Relaxed structures from a DFT study of the aqueous equilibrium [Ag(NO3)(H2O)3] ⇌ [Ag(NO3)(OH)(H2O)]⁻ + H2O + H⁺; ligand, in any protonation state: nitrate

They can include metastable forms and fragments. Learned potentials proposed many of the starting structures.

A dissolved species (1 Ag, 1 H, 1 N and 4 O atoms, charge -1, singlet), relaxed in B3LYP-D4 in a continuum of water:
7
pbc="F F F"
Ag -0.327 -0.052 1.005
O -0.69 -0.033 -1.132
N 0.332 0.1 -1.894
O 1.458 0.219 -1.389
O 0.153 0.105 -3.118
O -0.037 -0.059 3.062
H -0.889 -0.279 3.467

A dissolved species with 12 outer waters (1 Ag, 25 H, 1 N and 16 O atoms, charge -1, singlet), relaxed in B3LYP-D4 in a continuum of water:
43
pbc="F F F"
Ag 0.88 -0.858 0.89
O 1.733 -2.16 -0.619
N 2.997 -2.26 -0.775
O 3.765 -1.72 0.032
O 3.417 -2.916 -1.739
O -0.08 0.412 2.278
H -0.316 1.188 1.73
O -0.891 0.764 4.843
H -1.757 0.334 4.891
H -0.603 0.634 3.901
O -0.47 2.419 0.277
H 0.459 2.451 -0.075
H -0.749 3.342 0.373
O -4.022 -0.092 -1.223
H -4.485 0.336 -0.486
H -3.628 -0.916 -0.835
O 3.696 1.055 0.982
H 3.221 1.09 1.851
H 3.717 0.113 0.735
O -0.689 -1.643 -2.114
H 0.231 -1.808 -1.844
H -0.834 -0.673 -2.012
O 2.011 2.256 -0.777
H 2.427 3.092 -1.036
H 2.647 1.834 -0.141
O -1.543 0.976 -1.815
H -2.461 0.696 -1.585
H -1.218 1.496 -1.041
O -2.31 -1.097 2.257
H -3.064 -0.498 2.361
H -1.505 -0.504 2.276
O 2.268 1.203 3.324
H 1.365 0.944 2.977
H 2.174 2.122 3.615
O -1.343 2.515 -4.081
H -2.002 3.22 -4
H -1.45 1.978 -3.257
O -2.665 -2.257 -0.231
H -2.442 -1.866 0.647
H -1.879 -2.111 -0.807
O 1.407 -4.3 -3.267
H 2.076 -3.818 -2.74
H 1.915 -4.975 -3.742

A dissolved species with 12 outer waters (1 Ag, 27 H, 1 N and 17 O atoms, charge -1, singlet), relaxed in B3LYP-D4 in a continuum of water:
46
pbc="F F F"
Ag -1.099 -0.226 -0.242
O 0.911 0.3 -1.008
N 0.99 0.512 -2.255
O -0.021 0.465 -2.962
O 2.116 0.767 -2.741
O -2.945 -0.691 0.731
H -3.693 -0.545 0.134
O -0.063 0.285 2.893
H -1.035 0.323 3.037
H 0.105 -0.619 2.533
O 3.043 -2.027 -2.557
H 2.282 -2.275 -3.139
H 3.053 -1.054 -2.583
O 2.509 3.441 -1.808
H 2.605 2.548 -2.194
H 2.95 4.043 -2.426
O 0.326 -2.284 1.998
H 0.871 -2.423 1.196
H -0.57 -2.634 1.772
O -2.837 0.606 2.951
H -2.971 0.102 2.072
H -3.458 0.221 3.586
O 2.474 3.66 1.028
H 2.548 3.597 0.054
H 1.563 3.348 1.22
O 0.754 -2.693 -3.961
H 0.173 -2.782 -3.167
H 0.778 -3.577 -4.358
O -2.534 3.288 2.56
H -2.729 2.338 2.765
H -2.473 3.724 3.423
O -2.246 -3.131 1.395
H -2.609 -2.226 1.138
H -2.739 -3.392 2.186
O -0.306 3.427 -1.247
H -0.257 3.055 -0.34
H 0.63 3.5 -1.52
O -0.571 -2.722 -1.555
H -1.221 -3.37 -1.247
H 0.237 -2.882 -1.012
O 1.869 -2.931 -0.269
H 2.368 -2.562 -1.046
H 2.213 -3.828 -0.144
O -0.09 2.617 1.428
H -0.911 2.978 1.837
H 0.012 1.728 1.845
